First-principles data

InTlSe2 in R3m by HSE06 -> calculated band-gap energy 0.87 eV; vs measured: InTlSe2 (I4/mcm): band gap = 1.22 eV (single crystal, 300 K, indirect)
GaCo2LiO4 in I-42m by r2SCAN (remark: not the ground state) -> ΔHf -1.62 eV atom⁻¹
CuCs5SbAs in R3m by EV93 -> calculated band-gap energy 1.22 eV
Sn2HfO6 in P-31m, +1.2% uniaxial strain along [0001] by HSE06 -> calculated minimum vertical band gap 4.898 eV, energy relative to the unstrained structure 0.907 meV per atom, applied uniaxial stress (σ > 0 for tension) 2.023 GPa
MoNbAl2 in P4/mmm by LDA -> ΔHf -0.18 eV atom⁻¹
SrPbSe2 in P4/mmm by PET-OMat-S (machine-learned potential) -> volume per atom 30.7 A^3/atom
Cu2NiLa in R3m by HSE06 -> calculated band-gap energy 0.00 eV
Pd2P4S5O7 in P1 by PBEsol -> incompressibility 34 GPa
Cd2CuInS4 in I-42m, on the lattice of Mg2CuInS4 by r2SCAN+rVV10+SOC -> calculated minimum vertical band gap 0.711 eV
NiCoLa2Ca in Pm by r2SCAN -> calculated density 5.466 g/cm^3, average distance from each atom to its closest neighbor 2.843 Å, average distance between Ni and its 9 nearest neighbours 2.915 Å, average distance between Co and its 9 nearest neighbours 2.898 Å
BaLaCuSe4 in I4mm by MS1 -> density of states within about 0.2 eV of the Fermi energy 0.238 states/eV per atom
In2PSb in Cm by r2SCAN -> ΔHf -0.27 eV atom⁻¹
SnAu5 in R32, at 15 GPa by r2SCAN -> volumetric change -8.481 %
Zn6S3Se2Te in P3m1, +1.5% biaxial strain in the (0001) plane by SevenNet-l3i5+D3(BJ) (machine-learned potential) -> volume per atom 22.4 A^3/atom
CaClI in C2/m, +3% uniaxial strain along [001], other dimensions held by SevenNet-l3i5+D3(BJ) (machine-learned potential) -> energy relative to the unstrained structure 2.798 meV per atom, applied uniaxial stress (σ > 0 for tension) 0.865 GPa
Mg5HgO6 in P2/m by optB88-vdW -> calculated band-gap energy 1.60 eV
LiNa2AsSe4 in I-4 by r2SCAN -> me* 0.76 m₀
TaScBa2O6 in P4/mmm by WC -> ΔHf -3.26 eV atom⁻¹
Sn2PbZnP3Sb in P1, +1% biaxial strain in the (100) plane, other dimensions held by SOGGA11-X -> calculated band-gap energy 1.79 eV
SnCsSb in R3m by mBEEF -> harmonic mean of the directional hole effective masses 0.306 m₀
ZrHfAsP in P63mc by PET-OMat-S (machine-learned potential) -> incompressibility 132 GPa
GaAlIn2Se4 in C2 by r2SCAN -> ΔHf -0.70 eV atom⁻¹
RbCa2TaO5 in Immm by HSE06 -> volume per atom 14.6 A^3/atom
Fr2Mn2BrCl5 in Amm2, +1.6% uniaxial strain along [100] by RS-DDH (remark: not the ground state) -> magnetic moment 1.00 Bohr magnetons per atom